Simulation summary

At the HSE level, Ag_Ni (next to 9 Ni and 3 Si) in Ni5Si (P-62m) (substitution level 1/30) (remark: doubtful: it includes the strain energy of another functional's geometry) shows a substitutional energy of 1.4 eV. At the LDA level, a (001) slab of CuTeSe (P213) (t_film = 9.4 Å) shows a density of states within about 0.2 eV of the Fermi energy of 0.690 states/eV per atom. According to GGA-PBEsol, Vac_Al^0 in UPd2Al3 (P6/mmm) (36 atoms/cell) (remark: not the ground state) has a mean radial shift ⟨Δr⟩ of the defect's first neighbours (negative if inward) of -0.177 Å and a largest displacement magnitude among host-lattice atoms of 0.411 Å. According to r2SCAN+SOC, a (11-20) slab of Mg3Y4Bi (R-3m) (t_film = 10.6 Å) (remark: doubtful: it includes the strain energy of another functional's geometry) has a surface energy of 0.9 J/m2.